Simulation summary

Nb3SI6Br in P3m1 was studied in r2SCAN+rVV10, where its electron effective mass for density of states calculations equals 1.3 m0, its effective DOS N_c (T = 300 K) equals 3.6e+19 cm^-3, its CB1–CB2 separation equals 0.89 eV, its m_h equals 4.7 m0, its hole DOS mass m_dh equals 7.2 m0 and its effective density of states for holes at T = 300 K equals 4.9e+20 cm^-3. LiLa2TaO6 in P21/c was studied in r2SCAN + spin-orbit coupling, where its r2SCAN+SOC band gap equals 4.46 eV. Nb3Rh4Zn in Pmma was studied in r2SCAN meta-GGA, where its optical absorption per unit volume of a small spherical particle in water between 400 and 700 nm equals 10 μm²/μm³ and its optical absorption per unit volume of a small spherical particle in water between 700 and 1350 nm equals 3.5 μm²/μm³. Sc2Ni3Pd3 in Pmmm was studied in r2SCAN meta-GGA, where its site-resolved magnetic moment (Sc) equals -0.07 Bohr magnetons. Within HSE06 hybrid DFT, BaS6 in Pbca is found to have a theoretical direct band gap of 1.98 eV and a theoretical band gap with SOC of 1.91 eV. Within r2SCAN+U+rVV10, Rb2Mn2InCl7 in I4/mmm is found to have a hole effective mass m_h* in the (001) plane of 1.6 m0 and a m_h* along c of 17 m0. Within r2SCAN meta-GGA, CaAu8Zn2 in C2/m is found to have a mean ε2 over 800–2500 nm (interband only, no Drude term) of 55. Within r2SCAN+rVV10, Rb3Np3SnS8 in R-3m is found to have a hole effective mass m_h* in the (001) plane of 0.75 m0. Within r2SCAN meta-GGA, Nb4Fe5Zn in P4/mmm is found to have a 4d-projected electron count per Nb site in the occupied bands of 4.4, a centroid of the occupied Nb 4d PDOS (E_F = 0) of -2.53 eV, a 3d-projected electron count per Fe site in the occupied bands of 6.8, a centroid of the occupied Fe 3d PDOS (E_F = 0) of -2.09 eV, a 3d-projected electron count per Zn site in the occupied bands of 9.9 and a centroid of the occupied Zn 3d PDOS (E_F = 0) of -7.35 eV. orthorhombic Eu2TiO5 was studied in r2SCAN meta-GGA, where its 2p-projected electron count per O site in the occupied bands equals 4.8 and its occupied O 2p band centre relative to the VBM equals -2.68 eV. Within r2SCAN+rVV10, Cs3Y2US6 in C2/m is found to have a site-resolved magnetic moment (U) of 2.59 Bohr magnetons. Within r2SCAN+U, SrCuTeO5 in C2/c is found to have an E_f of -1.71 eV per atom. LiScNiSn in F-43m was studied in r2SCAN meta-GGA, where its shear modulus G equals 71.3 GPa, its E-modulus equals 172 GPa, its Poisson coefficient equals 0.21, its mass density equals 6.12 g/cm³, its bulk modulus B equals 98.7 GPa and its universal anisotropic index equals 0.28. Within r2SCAN meta-GGA, Hf3Ag4 in I4/mmm is found to have a bulk modulus B_0 of 130 GPa. Fe5Si in Cmmm was studied in r2SCAN meta-GGA, where its ω_p equals 4.92 eV, its Fermi-surface rms average of v_F equals 4.18 ×10⁵ m/s, its ρ·λ equals 10.1 ×10⁻¹⁶ Ω m², its ω_p,min equals 4.45 eV, its highest plasma frequency ω_p in any direction equals 5.34 eV and its resistivity × MFP along the best axis equals 9.34 ×10⁻¹⁶ Ω m². Ac2ZnSnO6 in P21/c was studied in r2SCAN meta-GGA, where its ⟨V_Bader⟩(Zn) equals 8.6 Å3, its ⟨V_Bader⟩(Ac) equals 20.6 Å3, its ⟨V_Bader⟩(Sn) equals 9.5 Å3 and its ⟨V_Bader⟩(O) equals 12.9 Å3. Within HSE06 hybrid DFT, Mn2TiS4 in C2/m is found to have a theoretical bandgap energy of 0.69 eV. RbCuRuF6 in C2/c was studied in HSE06 hybrid DFT, where its theoretical direct band gap equals 2.43 eV. Within r2SCAN+U, Cu3B7O13I boracite is found to have a size of the spin moment per copper atom with spin-orbit interaction included of 0.76 Bohr magnetons. Within r2SCAN meta-GGA, LaNiZr2N4 in Cmcm is found to have a zz component of the La electric-field-gradient tensor in its principal axis system of -10.3 ×10²¹ V/m², an asymmetry parameter of the electric field gradient at La of 0.65, a magnitude of C_Q(La) of 51.5 MHz, a highest NQR transition frequency for La of 10.5 MHz, a zz component of the Ni electric-field-gradient tensor in its principal axis system of -3.75 ×10²¹ V/m² and an asymmetry parameter of the electric field gradient at Ni of 0.59. CrPt6Sb in P4/mmm was studied in r2SCAN meta-GGA (remark: metallic, and in good metals electrons carry most of the heat), where its Pugh's ratio B/G equals 4.10, its v_l equals 4.05 km/s, its shear-wave speed c_s equals 1.74 km/s, its v_m equals 1.96 km/s, its Debye characteristic temperature equals 233 K and its κ_ph,min equals 0.67 W m-1 K-1. Rb6PbCl8 in R-3 was studied in r2SCAN+rVV10 shifted to the HSE06 gap, where its lowest photon energy with direct absorption coefficient α_dir ≥ 1 μm⁻¹ equals 5.51 eV, its theoretical optical absorption onset relative to E_g equals 0.04 eV, its lowest photon energy with direct absorption coefficient α_dir ≥ 10 μm⁻¹ equals 5.52 eV, its optical absorption coefficient for vertical transitions at a wavelength of 589 nm equals 0.00 per μm and its limiting efficiency of a 0.5-micrometre-thick solar cell based on the direct absorption spectrum equals 0.0 %. Ti2Ni in I4/mcm was studied in r2SCAN meta-GGA, where its magnitude of C_Q(Ni) equals 1.19 MHz and its highest NQR transition frequency for Ni equals 0.593 MHz. Within r2SCAN meta-GGA, MgCdS2 in P-4m2 is found to have an energy above the ground-state hull of 17 meV atom⁻¹, an atomisation energy per atom of 3.40 eV per atom and a mass density of 3.48 g/cm³. copper selenite in P2_1/c was studied in r2SCAN meta-GGA, where its ΔE to next VB (same spin) equals 0.00 eV. NiInCr4S8 in F-43m was studied in r2SCAN meta-GGA, where its ⟨V_Bader⟩(Ni) equals 13.9 Å3, its ⟨V_Bader⟩(In) equals 17.9 Å3, its ⟨V_Bader⟩(Cr) equals 9.7 Å3 and its ⟨V_Bader⟩(S) equals 22.8 Å3. Within r2SCAN meta-GGA, La2Ag4Ga3Sn in P-4m2 is found to have a NN Ag–Ga separation of 2.53 Å, a NN Ag–Sn separation of 2.74 Å and a NN La–Ga separation of 3.39 Å. LaGdOs2P2O2 in P4mm was studied in r2SCAN meta-GGA, where its size of the spin moment per gadolinium atom with spin-orbit interaction included equals 6.82 Bohr magnetons. PdPtCuGa in F-43m was studied in r2SCAN meta-GGA, where its 4s-projected electron count per Ga site in the occupied bands equals 1.2, its centroid of the occupied Ga 4s PDOS (E_F = 0) equals -7.69 eV, its 4p-projected electron count per Ga site in the occupied bands equals 2.3 and its centroid of the occupied Ga 4p PDOS (E_F = 0) equals -4.51 eV. Within r2SCAN+U+rVV10, AlVCl6 in C2/c is found to have a magnetic moment of 0.00 μ_B/atom. RbAsSe3 in P2_1 was studied in r2SCAN+rVV10, where its mean atomic volume equals 31.1 A^3/atom. MgAgAl3 in P-1 was studied in r2SCAN meta-GGA, where its optical absorption per unit volume of a small spherical particle in water between 400 and 700 nm equals 6.3 μm²/μm³ and its optical absorption per unit volume of a small spherical particle in water between 700 and 1350 nm equals 1.8 μm²/μm³.